Calculated properties

Re2NiSn3 (Cmmm, no. 65)
functional: SevenNet-0 (machine-learned potential)
volume: 20 Å³/atom

alpha-AgGaO2 (R-3m, no. 166), +3% shear strain between [11-20] and [0001]
functional: PBEsol
energy relative to the unstrained cell: 0.553 meV/atom
shear stress: 0.499 GPa

MnNiPdSe6 (P312, no. 149)
functional: MS2
remark: not the ground state; doubtful: it includes the strain energy of another functional's geometry
formation energy: -0.4 eV/atom

InAlP2 (I-42d, no. 122)
functional: GFN1-xTB (tight binding)
volume: 24 Å³/atom

Sr4Sb2O (I4mm), -1.2% biaxial strain in the (001) plane
functional: TM
volume: 30 Å³/atom

LiCu2BiS4 (I-42m, no. 121)
functional: HSE06
volume: 21 Å³/atom

Zn2CdS2Se (Cmc2_1, no. 36)
functional: r²SCAN
remark: without LO-TO splitting
highest zone-center phonon: 323 cm-1

La5YAu4Zn2 (I4mm)
functional: r²SCAN
density of states within about 0.4 eV of the Fermi level: 0.805 states/eV per atom